HSE12s gives the (001) Mg2LaY2 surface (Cmcm) (5.5 Å film) (remark: doubtful: it includes the strain energy of another functional's geometry) a surface energy of 0.9 J/m². BEEF-vdW gives Ga2Al5SiP2Sb6 (Cm) (middle pair) (remark: doubtful: it includes the strain energy of another functional's geometry) an interaction energy of the pair (negative for attraction) of -0.078 eV. r²SCAN+rVV10 gives the (101) MgCo5Ga4 surface (P4/mmm) (11.2 Å film) (remark: doubtful) a largest spin moment on one atom of 1.929 μB. AM05 gives V_Ac× in Na2AcYS4 (P2/m) (32-atom cell, from the pure elements) (remark: doubtful: it includes the strain energy of another functional's geometry) a formation energy of 9.5 eV. r²SCAN+SOC predicts that Ir_La× (4-fold site) in La3IrAu (Cmcm) (30-atom cell, from the pure elements) (remark: doubtful: it includes the strain energy of another functional's geometry) has a formation energy of 2.6 eV. r²SCAN+SOC predicts that Ge_Al in MgSc2Ru4Al (P4/mmm) (1 in 4) (remark: doubtful: it includes the strain energy of another functional's geometry) has a substitution energy of 0.2 eV. EV93 gives Fe_Nb in La2NbO5 (I4/m) (1 in 4) a net spin moment of the cell of 3.001 μB and a largest spin moment on one atom of 2.460 μB. GGA-PBEsol predicts that the (110) Hf3P surface (I-4) (15.0 Å film) has a surface energy of 2.1 J/m². DFT-LDA predicts that Rb2CdFCl3 (Immm) (remark: doubtful: it includes the strain energy of another functional's geometry) has a formation energy of -2.0 eV per atom. GGA-PBEsol predicts that the (010) surface of Zr3MoRu2Si3 (Amm2) (17.7 Å film) has a surface energy of 2.7 J/m². r²SCAN predicts that the (11-20) Pd2Cu7 surface (P-31m) (9.0 Å film) has a surface energy of 1.7 J/m². GGA-PBEsol predicts that ScSbTe (Pnma) has an elastic Debye temperature of 288.1 K. HSE gives a neutral Se vacancy (site 2 of 3) in PdNb2Se6 (C2/m) (27-atom cell, from the pure elements) (remark: doubtful: it includes the strain energy of another functional's geometry) a formation energy of 2.2 eV. PET-MAD-S 1.6 (machine-learned potential) predicts that the (100) YSc2N3 surface (Cmcm) (11.4 Å film) has a surface energy of 1.6 J/m². r²SCAN predicts that the (100) surface of PrCo2Si2 (I4/mmm) (3.9 Å film) has a work function of 4.1 eV. GGA-PBEsol predicts that the (010) ScPt2Si surface (Cmcm) (4.9 Å film) has a surface energy of 2.0 J/m². DFT-LDA gives the (11-20) surface of TaMoN2 (P-3m1) (8.6 Å film) (remark: doubtful: it includes the strain energy of another functional's geometry) a surface energy of 3.2 J/m². GGA-PBEsol predicts that the (001) PbBiO2F surface (P21/m) (14.4 Å film) has an ionization potential of 4.6 eV. HSE predicts that Hf2ZrTiO8 (Pm) has a theoretical widest gap near the Fermi level of 3.788 eV and a theoretical gap between filled and empty levels of 3.788 eV. GGA-PBEsol predicts that Nb3Co4Ag (C2/m) has a density of states within about 0.4 eV of the Fermi level of 0.926 states/eV per atom, a spin polarisation near the Fermi level of 1.00 % and a largest spin moment on one atom of 1.005 μB. r²SCAN gives V_Fe× (next to 8 Fe) in Fe3Ir (Fm-3m) (32-atom cell) a mean outward shift of the defect site's first shell of neighbours of -0.069 Å and a largest shift of a host atom of 0.069 Å. HSE predicts that Si_Ga (site 2 of 4) in Sr3Ga8 (C2/m) (1 in 24) has a substitution energy of 0.0 eV. DFT-LDA gives a neutral S vacancy (4-fold site) in Bi5S8 (F-43m) (26-atom cell, Bi-rich) (remark: doubtful: it includes the strain energy of another functional's geometry) a formation energy of -0.5 eV. DFT-LDA gives Ba4SnS5 (I4/m) (remark: doubtful) a reflectance at 589 nm of 20.30 % and an extinction coefficient at 589 nm of 0.031. r²SCAN predicts that Zn_Al (site 1 of 2) in Al4AsSb3 (I-42m) (1 in 16) has a lattice constant a of 6.027 Å, a lattice constant c of 24.32 Å, a mean distance from the doped site to its 4 nearest neighbours of 2.605 Å and a change in volume per atom of -0.289 %. vdW-DF2 gives Cs4CrS4 (I-42m) a largest spin moment on one atom of 1.788 μB. r²SCAN gives a (10-10) film of Sc3IrGa2Al3 (about 12 Å thick (on the ordered crystal's own axes)) a work function of 3.6 eV. DFT-LDA gives the (001) TiCoGa2 surface (Cmcm) (12.3 Å film) (remark: doubtful: it includes the strain energy of another functional's geometry) a surface energy of 2.2 J/m². r²SCAN gives Hf6C3N2O (P-1) a lattice constant a of 3.238 Å, a lattice constant b of 6.504 Å and a lattice constant c of 7.269 Å. HSE gives the (100) Sr3AsSb surface (Pmmn) (4.7 Å film) a mean distance to the nearest neighbour of 3.100 Å, a distance between the film's outermost nuclei of 3.758 Å and a shortest distance between two atoms of 2.997 Å. GGA-PBEsol gives H_i× in laurionite-type BaHOCl (32-atom cell) a net spin moment of the cell of 1 μB and a largest spin moment on one atom of 0.061 μB. HSE gives V_Ir× (4-fold site) in Cr2Ir3B5 (Imm2) (50-atom cell, from the pure elements) (remark: doubtful: it includes the strain energy of another functional's geometry) a formation energy of 3.9 eV.